rev-vdW-DF2 gives Sc3SbI6 in Cm, monoclinic a calculated E_gap of 0.47 eV.